Simulation summary

Q: What does r2SCAN+rVV10 give for Sn2Te5 (C2/m)?
A: The number of electrons in occupied 5s states per Sn atom is 1.8, the centroid of the occupied Sn 5s PDOS (E_VBM = 0) is -6.55 eV, the number of electrons in occupied 5p states per Sn atom is 2.1, the number of electrons in occupied 5s states per Te atom is 1.9, the centroid of the occupied Te 5s PDOS (E_VBM = 0) is -11.38 eV and the number of electrons in occupied 5p states per Te atom is 4.1.

Task: estimate the DFT-HSE06 result for CaFeV(P2O7)2 (P1).
Answer: theoretical minimum direct energy gap 2.61 eV

Q: What does DFT-r2SCAN give for Sr2AgAu2 (Immm) (remark: metallic, and in good metals electrons carry most of the heat)?
A: The B/G is 2.52, the longitudinal wave velocity is 3.03 km s⁻¹, the transverse speed of sound is 1.55 km s⁻¹, the average sound speed v_avg is 1.73 km s⁻¹, the Debye temp. is 173 K and the minimum lattice thermal conductivity κ_min is 0.38 W/m-K.

Q: What does DFT-r2SCAN give for Y2PtGe2 (P4/mbm)?
A: The ρλ figure of merit along the worst transport axis is 36.8 ×10⁻¹⁶ Ω m².

Task: estimate the r2SCAN+rVV10 result for Ba5PbI4 (I4/m).
Answer: ρλ figure of merit along the worst transport axis 40.5 ×10⁻¹⁶ Ω m²

Task: estimate the DFT-r2SCAN result for SrRu2Si2 (I4/mmm).
Answer: theoretical E_gap 0.0 eV

Task: estimate the DFT-r2SCAN result for Ti2CoIr2AuAl2 (P-4m2).
Answer: wavelength at the reflectance minimum 530 nm and reflectivity at the bottom of the spectral dip 43 %

Task: estimate the r2SCAN+rVV10 result for Ge2As2Se5 (P-3m1).
Answer: number of electrons in occupied 4p states per Se atom 4.3 and centroid of the occupied Se 4p PDOS (E_VBM = 0) -3.32 eV

Q: What does DFT-r2SCAN give for SrPdPtSn (R3m)?
A: The real dielectric function ε_1(633 nm) is -4.9 and the imaginary part of the dielectric constant at a wavelength of 633 nm is 7.3.

Task: estimate the DFT-r2SCAN result for Ti2CuGa3 (Cm).
Answer: lightness (L*) 72, CIELAB a* 2, b* -1 and chroma C* 3

Task: estimate the DFT-r2SCAN result for Zr12AgIn3 (P4/mmm) (remark: metallic, and in good metals electrons carry most of the heat).
Answer: B/G 2.16, longitudinal wave velocity 4.71 km s⁻¹, transverse speed of sound 2.52 km s⁻¹, average sound speed v_avg 2.81 km s⁻¹, Debye temp. 299 K and minimum lattice thermal conductivity κ_min 0.69 W/m-K

Task: estimate the r2SCAN+rVV10 result for Y4Bi3Te (I4/mmm) (remark: metallic, and in good metals electrons carry most of the heat).
Answer: B/G 1.63, longitudinal wave velocity 3.89 km s⁻¹, transverse speed of sound 2.26 km s⁻¹, average sound speed v_avg 2.51 km s⁻¹, Debye temp. 239 K and minimum lattice thermal conductivity κ_min 0.48 W/m-K

Task: estimate the r2SCAN+rVV10 result for K3HCl2 (Immm).
Answer: theoretical minimum direct energy gap 4.80 eV

Q: What does r2SCAN+rVV10 give for LaSe2S (Cmcm)?
A: The closest Se–Se contact distance is 2.80 angstrom and the La–S nearest-neighbor distance is 2.90 angstrom.

Q: What does DFT-r2SCAN give for full-Heusler Fe2TiGe (Fm-3m)?
A: The number of electrons in occupied 4p states per Ge atom is 3.2 and the centroid of the occupied Ge 4p PDOS (E_VBM = 0) is -4.67 eV.

Q: What does DFT-r2SCAN give for Th4Fe13Sn5 (P4/mbm)?
A: The D(E_F) with spin-orbit interaction is 0.67 per eV per atom.